First-principles data

YSiBr (No. 164) was studied in rev-vdW-DF2, where its calculated band gap equals 0.00 eV.

Within DFT (PBE), C15 NaPt2 (No. 227) is found to have a calculated band gap of 0.00 eV.